{"formula": "hydroxyl-covered (0001) face of alpha-Al2O3 with 15.3 bridged OH groups/nm²", "case": "band of the symmetric C-H stretch of CH3 bonded to C (one mode per cell) at the reacting site after the step O-SiMe3* + ZnEt2 → O-ZnEt* + SiMe3Et (earlier: SiMe3(NMe2) binds at O-H and loses NMe2 as HNMe2), cell area 1.4 nm²", "xc": "DFT-PBEsol", "remark": "not checked against measurements; another conformer than in r2SCAN+rVV10; the product may have lower forms", "absolute IR intensity A per cell (E-field perpendicular to the surface) [km/mol]": 7.3}
{"formula": "amorphous In2O3", "case": "O atom (bonded to 4 In; 2.73 Å from the defect) at an O vacancy with one H 2.5 Å away (charge -1; as H on metal; the missing O was bonded to 3 In; the metals nearest to the vacant site are In at 1.7 Å, In at 2.0 Å, In at 2.5 Å, In at 3.3 Å and In at 4.0 Å)", "xc": "DFT-r2SCAN", "remark": "not checked against measurements; a learned potential made the glass; it may ionize in a larger cell; metals trap two of the electrons, and in HSE06 such forms are almost never as stable as charge +1; without the cell's charged background, about 0.2 eV higher per unit of positive charge; with the core hole its sign may differ", "initial-state oxygen 1s core-electron binding energy minus its mean value in the film without defects [eV]": 0.08, "initial-state O 1s core-level shift (CLS) from the same atom's binding energy in the pristine structure [eV]": -0.04}
{"formula": "m-ZrO2", "case": "defect pair of a Ta atom occupying a Zr lattice site and an Y atom occupying a Zr lattice site, charge -1, spin 1/2, about C1 symmetry, nucleus: Zr with 7 O at 2.07 to 2.26 Å, 3.46 Å from the atom with the most spin", "xc": "DFT-HSE06", "remark": "hardly checked against measurements for such a metal; the isotropic part is numerically unsure by about 3 MHz; the isotropic part lacks core polarization", "A(⁹¹Zr) principal value (smallest in magnitude) [MHz]": -4.84, "intermediate-magnitude principal value of the ⁹¹Zr hyperfine tensor [MHz]": -5.06, "largest-magnitude principal value of the ⁹¹Zr hyperfine tensor [MHz]": -6.47}
{"formula": "formation of Al(CH3CH(CH2)CH3)2* and F* from Al(CH3CH(CH2)CH3)2F* on the Ni2Al3(10-11) slab terminated by Al atoms", "xc": "harmonic transition-state theory on optB88-vdW//rev-vdW-DF2", "remark": "the same calculation in rev-vdW-DF2 missed its lab check on barriers", "log10 of the forward rate constant in s⁻¹ at 200 °C": 6.5, "log10 of the forward rate constant in s⁻¹ at 300 °C": 7.6, "log10 of the forward rate constant in s⁻¹ at 400 °C": 8.5, "log10 of the reverse rate coefficient in s⁻¹ per surface site at 300 °C, for unit coverages of the reacting species": 9.7, "common logarithm of the reaction probability per molecule striking the surface from the gas at 300 °C": 0.0}
{"formula": "cleavage of the Si–O bond of Si(CH3)(OH)2–OSi(OH)3 in water by HO2⁻ acting without breaking its own O–O bond (cluster model of a low-k organosilicate dielectric)", "case": "with 3 extra explicit water molecules and 1 M etchant, via an associative route", "xc": "ωB97M-V/C-PCM//B3LYP-D4", "remark": "this method missed its lab check", "Gibbs free energy barrier at 25 °C (largest rise from the reactants or any preceding minimum) [kJ mol⁻¹]": 73.1, "log10 of the per-bond transition state theory rate in s⁻¹ at 25 °C in 1 M etchant": 0.0}
{"formula": "F-43m phase of AlP with Se-for-P substitution at 6.25% of the P positions (doping level 1.5×10²¹ cm⁻³)", "case": "periodically repeated neutral dopants, lattice constants fixed at the undoped r2SCAN values", "xc": "DFT-r2SCAN", "remark": "not checked against measurements", "SOC correction to E_F − E_C in a rigid-band model of the pristine host at equal electron density [eV]": 0.000}
{"formula": "trigonal niobium nitride Nb2N", "sg": "P-31m, No. 162", "case": "V_N–Cl complex, lowest-energy N site", "xc": "r2SCAN+rVV10 on rescaled r2SCAN geometries", "remark": "not checked against measurements; the lowest interstitial has a host atom off its site, which may take a high barrier to reach; in the undisturbed crystal it would dissolve less, bind to vacancies more strongly and perhaps move faster", "base-10 logarithm of the number of vacancies per host atom needed to bind half of the chlorine atoms at 100 °C": -31.1, "base-10 logarithm of the number of vacancies per host atom needed to bind half of the chlorine atoms at 400 °C": -17.1, "base-10 logarithm of the number of vacancies per host atom needed to bind half of the chlorine atoms at 800 °C": -10.7}
{"formula": "a-In-Zn-O (cation ratio In:Zn = 1:2)", "case": "O atom (bonded to 1 In and 3 Zn; 2.93 Å from the defect) at interstitial H (charge -1; as a hydroxyl; nearest metals Zn at 2.7 Å, In at 2.7 Å, Zn at 2.8 Å, Zn at 3.1 Å and Zn at 3.1 Å)", "xc": "HSE06 on r2SCAN geometries", "remark": "such values missed their lab check; a learned potential made the glass; it may ionize in a larger cell; metals trap two of the electrons, and in HSE06 such forms are almost never as stable as charge +1; includes a lasting rearrangement of the glass", "oxygen-17 quadrupolar coupling C_Q [MHz]": 2.11}
{"formula": "a free-standing (001) film of 8 cation layers cut from tetragonal (P42/nmc) Hf0.5Zr0.5O2", "case": "indexed on a 3.6 × 3.6 × 5.2 Å cell, Hf and Zr in alternate planes, with 2 H2O taken up on each face per 26 Å² cell", "xc": "PBEsol on r2SCAN+rVV10 geometries", "remark": "not checked against measurements; it may have no barrier to the lower form; sensitive to the arrangement of H; only metastable", "magnitude of the vacuum-level step across the film [eV]": 0.78}
{"formula": "CO2 dissociation to CO + O on Ru(10-15) with 8.9 preadsorbed CO per nm²", "case": "surface cell area 1.35 nm²", "xc": "rev-vdW-DF2", "remark": "this method missed its lab check on clean surfaces' barriers; the layer rearranges into a higher form than its reference, and a lower one may exist; the search may have missed a lower arrangement of the layer; any barrier to entering the layer is left out", "E_a,app (from the gas-phase reactant) [eV]": 0.29}
{"formula": "otherwise bare Si(001)-2×1", "case": "loss peak (mostly the Si-H stretch of SiH bonded to two Si and Sn) in the infrared difference spectrum (after less before, reacting groups only, field normal to the surface, 20 cm-1 line width) of the step H* + H* → H2(g) (at the two atoms of one dimer (Si-H and Sn-H)), cell area 2.4 nm²", "xc": "r2SCAN+rVV10", "remark": "the product may have lower forms", "harmonic vibrational frequency [cm⁻¹]": 2166}
{"formula": "the reaction SiH3Cl* → SiH3* + Cl* on Si-terminated Mo3Si(110) precovered with 17.7 F per nm²", "case": "1.35 nm² cell", "xc": "RPBE//rev-vdW-DF2", "remark": "not checked against measurements; the surface itself rearranges; the layer rearranges into a higher form than its reference, and a lower one may exist", "surface reaction energy ΔE, each adsorbate in its own cell [eV]": 3.14}
{"formula": "gaseous SiH2(OtBu)", "case": "name: (tert-butoxo)dihydridosilicon", "xc": "binary-encounter-Bethe (BEB) theory on G0W0 levels//ωB97X-D3(BJ)", "remark": "not checked against measurements", "total electron-impact ionization cross section Q_ion(70 eV) [Å²]": 17.2, "total electron-impact ionization cross section Q_ion(100 eV) [Å²]": 16.7, "total electron-impact ionization cross section Q_ion(200 eV) [Å²]": 13.2, "total electron-impact ionization cross section Q_ion(500 eV) [Å²]": 7.67, "total electron-impact ionization cross section Q_ion(1000 eV) [Å²]": 4.63}
{"formula": "zinc-blende Ge0.5Si0.5", "sg": "F-43m, No. 216", "case": "Cr in an interstitial position, ordered configuration, +1 charge state, 5 unpaired spins", "xc": "DFT-HSE06", "isotropic on-site force constant of Cr [eV/Å²]": 5.3}
{"formula": "wurtzite-structure ZnO with 4.17% cation-site occupancy by silicon and 4.17% charge-compensating metal-site vacancies", "case": "zero stress, single Zn44Si2O48 SQS, homogeneous polarization switching via the nonpolar h-BN-like phase", "xc": "HSE06 on r2SCAN+rVV10 geometries", "remark": "not checked against measurements", "transition-state energy for polarization switching, relative to the initial polar state [meV per formula unit]": 119.3}
{"formula": "FE Hf0.5Zr0.5O2(001) (Pca2_1) between (001)-oriented niobium plates with no voltage across them", "case": "8 cation planes thick, ordered alloy, bcc Nb strained to fit the film, abrupt single-domain model, polarization counted from cubic fluorite, at the interface that the polarization points toward", "xc": "r2SCAN+rVV10", "remark": "not checked against measurements", "d_int (last cation plane of the film to first plane of the electrode) [Å]": 2.36, "rumpling of the electrode's first atomic plane [Å]": 0.14, "Bader charge summed over the near half of the electrode, per interface area [e/nm²]": 2.23, "mean O Bader charge (outermost O sites of the film) [e]": -1.35, "largest outward offset of the film's O from its terminal cation layer [Å]": 0.91}
{"formula": "amorphous HfO2 with 6.7 OH per nm², then modified (OH replaced by Cl: 6.7 per nm²)", "case": "recoil ejection of HfCl from the surface, kick along the outward normal to the group HfCl as a whole, which has 2 Hf-O and 3 Hf-Cl bonds to the surface and whose Hf lies 2.37 Å below the highest atom, 1.19 nm² cell at 0 K, one trajectory after a recoil of 15.26 eV, the departing fragment being the kicked atoms with any ligands that hung on them, less any that have broken away", "xc": "r2SCAN molecular dynamics", "remark": "a learned potential made the glass", "rise of the departing fragment at a time of 158.71 fs [Å]": 3.51, "rise of the departing fragment at a time of 197.01 fs [Å]": 4.03, "rise of the departing fragment at a time of 240.72 fs [Å]": 4.50}
{"formula": "cyclo[C(CH3)CHCCHCH]* on D0₂₃-ZrAl3(110), Al termination", "xc": "optB88-vdW//rev-vdW-DF2", "remark": "the same calculation in rev-vdW-DF2 missed its lab check", "formation energy relative to CH4(g) and H2(g) [eV]": 5.78}
{"formula": "SiH2F2* → SiH2F* + F* on Si-terminated HfSi(210) (b < c < a)", "xc": "r2SCAN+rVV10//rev-vdW-DF2", "remark": "the same calculation in rev-vdW-DF2 missed its lab check; no saddle, as the path falls straight to the products", "energy of the highest point on the proposed path relative to the adsorbed reactant [eV]": 0.27, "E_a,app along the proposed path (gas-phase reactant as reference) [eV]": -1.24}
{"formula": "AlN(0001) with three F for every four top Al atoms, after adsorption of 2.0 HF per nm²", "case": "1.00 nm² surface cell", "xc": "r2SCAN+rVV10", "remark": "a rebuilt layer, which a real surface needn't reach; the polar slab has an unscreened field", "mean q_Bader(N) before modification, lifted surface N bonded to 2 added H atoms [e]": -2.46, "mean Bader charge of lifted surface N bonded to 2 H from the added atoms, after modification [e]": -1.66, "average pre-modification N–Al bond distance over the unbroken backbonds of lifted surface N coordinated to 2 added H [Å]": 1.921, "average length of the remaining back bonds to Al on the modified surface, for lifted surface N binding 2 added H [Å]": 1.980}
{"formula": "hexagonal La2O3", "sg": "P-3m1", "case": "Sr on La's site next to Y on La's site, charge 0, spin 1/2, about C1 symmetry, nucleus: La with 7 O at 2.37 to 2.76 Å, 4.42 Å from the atom with the most spin", "xc": "DFT-HSE06", "remark": "a lower, rearranged state exists; the isotropic part lacks core polarization", "isotropic hyperfine constant a_iso of ¹³⁹La [MHz]": 7.67, "anisotropic ¹³⁹La hyperfine coupling constant b (A∥ = a + 2b) [MHz]": 6.14}
{"formula": "the transition state of the gas-phase protolysis Hf(N(CH3)2)4 + CH3CH(CH3)OH → Hf(CH3CH(CH3)O)(N(CH3)2)3 + HN(CH3)2", "case": "singlet path", "xc": "ωB97X-D3(BJ)", "d(Hf–N) of the breaking bond [Å]": 2.21, "Mayer bond order for the Hf-N bond being cleaved": 0.69, "d(H–O) of the breaking bond [Å]": 1.08, "Mayer bond order for the H-O bond being cleaved": 0.64, "r(Hf–O) for the bond being formed [Å]": 2.28, "MBO of the forming Hf–O bond": 0.42}
{"formula": "4H-SiC", "case": "defect pair of a P atom occupying a Si lattice site and a vacant C site, 4H, q = +2, point group C3v", "xc": "DFT-r2SCAN", "mean P–C distance (defect P to 3 C neighbours) [Å]": 1.818, "net spin magnetic moment [Bohr magnetons]": 1}
{"formula": "reaction CH4* → CH3* + H* on Ni/Si-terminated NiSi(111) precovered with 5.2 CH3 per nm²", "case": "surface cell area 1.16 nm²", "xc": "optB88-vdW//rev-vdW-DF2", "remark": "the same calculation in rev-vdW-DF2 missed its lab check on clean surfaces' barriers", "forward activation barrier from the adsorbed reactant [eV]": 1.76, "transition-state energy relative to the separately adsorbed products [eV]": 0.73, "E_a,app (from the gas-phase reactant) [eV]": 1.53, "difference in gas-referenced transition-state energy between the covered and clean surfaces (covered − clean) [eV]": 0.40}